First-principles data

Compound  Space group  Method  Formation energy [eV per atom]
Rb4H4TeSSe2  Cm, no. 8  r2SCAN+D3(BJ)-ATM+SOC  -0.81